DFT results

## TlBiO₃ (Pm3̄m, No. 221)
PBEsol results
volume: 15.3 Å^3/atom